Calculated properties

We ran r2SCAN + SOC on holes in Ag2GeS3 [Cc] (remark: The undoped crystal's own electrons and holes change the coefficient by 10 μV/K or more up to 10¹⁹ per cm³ at 900 K, and the second set's often at heavier doping and lower temperature too. Those values, of which some even have their sign reversed, hang on the gap, and on giving electrons and holes the same relaxation time. r2SCAN usually makes a gap too narrow. HSE06 gives these bands a gap of 1.54 eV) and found that its highest power factor over relaxation time (300 K) is 16 ×10¹⁰ W/(m K² s), its highest power factor over relaxation time (600 K) is 25 ×10¹⁰ W/(m K² s) and its highest power factor over relaxation time (900 K) is 31 ×10¹⁰ W/(m K² s). When half-Heusler TiIrAs [F$\bar{4}$3m, #216] (at 300 K) is calculated with r²SCAN, the median free path (heat carriers) is 87 nm, the median speed (heat carriers) is 2.5 km/s and the median lifetime (heat carriers) is 29 ps. We ran r²SCAN on orthorhombic Ti$_2$GeSi$_3$ [Pmmn, #59] (at 600 K) and found that its median free path (heat carriers) is 11 nm, its median speed (heat carriers) is 3.3 km/s and its median lifetime (heat carriers) is 3.7 ps. We ran r2SCAN and r2SCAN+rVV10 on tetragonal SrV$_2$F$_{12}$ [P$\bar{4}$m2, #115] and found that its largest electrons' part of the Pockels coefficient is 0.36 pm/V.